[HSE06 on r2SCAN geometries] MgZnO2(Pmc21):Sb_Mg 12.5%, 2.6×10²¹ cm⁻³, long-range-ordered alloy, q = 0 dopant with periodic images, r2SCAN lattice of the undoped host, site point group m, no SOC (remark: not checked against measurements; the host is distorted throughout the cell; another form is close in energy, and other methods may prefer it): computed average energy of the lowest majority-spin dopant band in the gap above the VB edge = 0.77 eV, computed lower edge of the lowest majority-spin in-gap impurity band relative to the VBM = 0.49 eV, computed top of the lowest majority-spin impurity band in the gap above the valence band edge = 0.84 eV, degree of filling of the lowest majority-spin impurity band in the forbidden gap = 100 %, antimony share of the lowest majority-spin impurity-derived band in the band gap = 24 %, projection onto Sb's neighbours of the lowest-lying spin-majority in-gap impurity band = 58 %